CdAgRb<sub>2</sub>Cl<sub>5</sub> (space group #36) by r2SCAN+rVV10 → Cl 3p orbital occupancy per atom 5.7, band center ε_3p − E<sub>VBM</sub> of occupied Cl states -2.40 eV
GaRhCoFe (space group #216) by DFT-r2SCAN → wavelength of the dip in reflectivity 450 nm, reflectivity at the dip 51 %
Na8CmSi6O18 (space group R-3m) by DFT-r2SCAN → Bader partial charge averaged over Na sites 0.89 e, mean net Bader charge per curium atom 2.43 e, Bader partial charge averaged over Si sites 3.32 e, Bader partial charge averaged over O sites -1.64 e
Na3Mg(CO3)(PO4) (space group P21/m) by DFT-r2SCAN → V<sub>zz</sub> at the P nucleus 0.32 ×10²¹ V/m², EFG asymmetry parameter η at the P site 0.46
AmLi<sub>4</sub>Sb<sub>2</sub> (space group #166) by DFT-r2SCAN → Am-projected spin moment magnitude from a calculation with spin-orbit coupling 6.49 Bohr magnetons, total spin mag. moment incl. SO coupling 6.86 μB per formula unit
Al<sub>3</sub>Ru (space group #63) by DFT-r2SCAN → imaginary part of the dielectric constant due to interband transitions at 3 eV 14, imaginary part of the dielectric constant due to interband transitions at 5 eV 14
V<sub>2</sub>Cr<sub>3</sub>Mn<sub>3</sub>O<sub>16</sub> (space group #1) by r2SCAN+U → pressure coefficient of the band gap dE_g/dP -17.2 meV/GPa, calculated dE_g/d ln V 2.16 eV, d ln M/d ln V 0.43, bulk modulus B 125 GPa
Fe<sub>6</sub>TaTi<sub>5</sub> (space group #65) by DFT-r2SCAN → N(E<sub>F</sub>) with SOC 0.52 per eV per atom, cohesive energy with SOC 5.06 eV per atom
Pt<sub>2</sub>Ni<sub>3</sub>B<sub>2</sub> (space group #12) by DFT-r2SCAN → stiffness matrix element C<sub>46</sub> -5.7 GPa
K<sub>4</sub>O<sub>5</sub>N<sub>2</sub> (space group #68) by DFT-r2SCAN → bandgap (r2SCAN, SOC not included) 0.21 eV
C3H5N7O5 (space group P21) by r2SCAN+rVV10 → energy separation between the two highest valence bands 0.00 eV
NiNb<sub>3</sub>C (space group #63) by DFT-r2SCAN (remark: metallic, and in good metals electrons carry most of the heat) → bulk modulus divided by modulus of rigidity 2.36, longitudinal wave speed c<sub>L</sub> 6.56 km/s, transverse acoustic velocity 3.41 km/s, mean sound velocity v<sub>m</sub> 3.82 km/s, Debye temperature 470 K, κ<sub>L</sub>,min 1.3 W m⁻¹ K⁻¹